crystal	symmetry	system	theory	reduction limit against Li [V]	capacity for Li of the first step of reduction [mAh/g]	oxidation limit against Li [V]	capacity for Li of the first step of oxidation [mAh/g]
CdTlLiO3	Imm2	metal: Li	r²SCAN	2.58	67	3.06	72